Simulation summary

## ZnSe (space group P6$_3$/mmc)
rSCAN results
remark: doubtful: it includes the strain energy of another functional's geometry
total energy with respect to the NaCl-type structure: 11.61 meV atom⁻¹

## NpP (space group P6$_3$/mmc)
DFT-r2SCAN results
remark: doubtful: it relaxed to a cell whose proportions differ from the given one's by over 8%
total energy with respect to the NaCl-type structure: 78.12 meV atom⁻¹
ν (Hill average): 0.359
polycrystalline longitudinal elastic wave velocity v$_l$: 3.452 km s⁻¹
polycrystalline transverse sound velocity: 1.620 km s⁻¹
Debye characteristic temperature from elastic data: 185.3 K

## BiTe (space group F$\bar{4}$3m)
RPA@r²SCAN results
total energy with respect to the NaCl-type structure: 367.5 meV atom⁻¹

## KAt (space group P6$_3$/mmc)
DFT-r2SCAN results
total energy with respect to the NaCl-type structure: 67.62 meV atom⁻¹